Formula & System & Functional & Remark & Length of the Rh–O bond in the adsorbed state [Å] & Length of the Rh–Cl bond in the adsorbed state [Å] \\
\hline
RhCl(CO)2 adsorbed on Rh(211) precovered with 5.6 Al per nm² & 1.07 nm² cell & rev-vdW-DF2 & a ligand is bound by another atom than usual; an adsorbed state may be short-lived; it may split as it lands & 2.37 & 2.65 \\